First-principles data

- Sc₂AgZn (331) (Fm3̄m, no. 225): DFT (r2SCAN) specific surface energy 1.43 J m-2
- Mg₂InO₂(BO₃) (Pbam, no. 55): hybrid DFT (HSE06) theoretical direct band gap 5.17 eV